Calculated properties

dissociative attachment of an electron to an isolated Sn(C3H5) molecule to give the allyl anion and atomic tin
functional: CCSD(T)//ωB97X-D3(BJ)
remark: not checked against measurements; an atom's spin-orbit lowering may be too small
0 K thermochemical threshold energy: 1.57 eV

gas-phase reaction Sc(SiH3)3 → Sc(SiH3)2 + SiH3
functional: ωB97M-V//PBE0-D3(BJ)
remark: not checked against measurements
enthalpy of bond dissociation at 298 K: 206.0 kJ mol⁻¹
Gibbs free energy of reaction at 298 K and 1 bar: 168 kJ mol⁻¹
Gibbs free energy of reaction at 500 K and 1 bar: 139 kJ mol⁻¹
Gibbs free energy of reaction at 700 K and 1 bar: 112 kJ mol⁻¹

HfI4 adsorbed on bare W(110), coverage 0.88 per nm², intact
functional: rev-vdW-DF2
remark: the same calculation in r2SCAN+rVV10 missed its lab check; partly dissociated, with a bond stretched by over 18%
ΔE$_{ads}$ (negative means binding): -5.01 eV

oxidative addition Ir(CH$_2$CHCH$_2$)(CO)$_2$(g) + HCl(g) → IrH(CH$_2$CHCH$_2$)Cl(CO)$_2$(g)
functional: PBE0-D3(BJ)//ωB97X-D3(BJ)
remark: the same calculation in ωB97M-V missed its lab check on transition metals' reaction enthalpies; the path may end in a higher isomer of the product
ΔH$_{rxn}$ at 298 K: -73.9 kJ mol⁻¹

α-cristobalite SiO$_2$(101) surface with 4.9 single silanol groups per nm², band of the O-H stretch of OH bonded to Mo (one mode per cell) at the reacting site after the step O-MoCl4* + H2O + H2O → O-MoCl3(OH)* + HCl + H2O (earlier: MoCl5 binds at O-H and loses Cl as HCl), 1.6 nm² supercell
functional: DFT-PBEsol
remark: the product may have lower forms
bond length averaged over the stretching bonds: 0.983 Å

Si(110), with one H on each top Si atom, etch step (*Si)(*SiH)2SiH + HCl(g) → (*SiH)2SiHCl + *SiH (HCl breaking the Si-Si back bond), 1.25 nm² cell
functional: HSE06-D3(BJ)//r²SCAN+rVV10 with a ωB97M-V cluster correction
remark: r2SCAN+rVV10 missed its lab check on barriers
activation energy E$_a$ with respect to the adsorbed reactant state: 2.44 eV
E$_{TS}$ (relative to separated reactants): 2.31 eV
backward barrier: 2.75 eV
E$_a$,overall (largest value of later-state energy minus earlier-state energy): 2.44 eV

HfO$_2$:In,Nb (6.25 and 6.25 cat%, respectively) in the monoclinic P21/c phase, zero stress, one Hf$_{28}$In$_2$Nb$_2$O$_{64}$ special quasirandom structure (SQS)
functional: DFT-r2SCAN
remark: not checked against measurements
smallest pseudocubic lattice constant: 5.111 Å
intermediate pseudo-cubic cell parameter: 5.178 Å
longest pseudocubic lattice constant: 5.295 Å

gaseous Mo(NtBu)2(OH)2, name: bis(tert-butylimido)dihydroxomolybdenum
functional: binary-encounter-Bethe (BEB) theory on Hartree-Fock orbitals with an ωB97M-V threshold
remark: not checked against measurements; Hartree-Fock's electronic state may differ from DFT's
total electron ionization cross section at 70 eV: 31.4 Å²
total electron ionization cross section at 100 eV: 31.2 Å²
total electron ionization cross section at 200 eV: 25.4 Å²
total electron ionization cross section at 500 eV: 15.2 Å²
total electron ionization cross section at 1000 eV: 9.27 Å²

SnO2 (P42/mnm) with W on 3.12% of the Sn sites (8.6×10²⁰ cm⁻³), periodic array of neutral dopants, at the undoped r2SCAN lattice, no spin-orbit coupling
functional: TASK on r²SCAN geometries
remark: not checked against measurements; dopant states pin the Fermi level, so the carrier count is an estimate
spin magnetic moment per dopant atom: 1.19 μB
W magnetic moment: 1.02 μB
magnetic moment on the ligands of W: -0.16 μB

cubic Ni$_2$NbSn in Fm$\bar{3}$m, r2SCAN-relaxed structure
functional: r²SCAN with spin–orbit coupling + Boltzmann transport with a constant mean free path
remark: the same calculation in r2SCAN missed its lab check; the lattice has imaginary phonons at 295 K in one or more functionals
apparent carrier concentration from the magnitude of the mean Hall coefficient at 295 K: 1.96 ×10²² cm⁻³
Hall mobility at 295 K normalized to a 1 nm mean free path: 2.68 cm2/V·s

WSi2 in I4/mmm, Ag migration by the vacancy mechanism, on Si's site, paired with a vacancy of Si, rich limits set by the pure elements or spontaneous vacancies, ignoring other compounds
functional: RPBE on r²SCAN geometries
remark: the same calculation in r2SCAN missed its lab check; may not be converged with the cell's size; diffusion in real samples may be far faster
activation energy of diffusion with equilibrium vacancies, W-rich: 2.19 eV
activation energy of diffusion with equilibrium vacancies, Si-rich: 2.64 eV

an interstitial H2 molecule in amorphous In-Ga-Zn oxide (In:Ga:Zn = 1:3:6)
functional: DD-PBE0
remark: a learned potential made the glass; not checked against measurements
standard deviation across sites adjoining voids of the lowest barrier height ΔE‡ for one-step conversion of H$_2$ to M–H plus hydroxyl (net charge 0): 0.30 eV
site-to-site standard deviation of the lowest activation energy for a single H$_2$ hop (sites beside voids, charge 0): 0.38 eV